Simulation summary

When monoclinic Pt1 Se1 Ta2 Te5 in Cm, no. 8 is calculated with optPBE-vdW (remark: doubtful: it includes the strain energy of another functional's geometry), the energy of mixing from PtTa2Se6 and PtTa2Te6 in the C2/m structure is 5.745 meV/atom.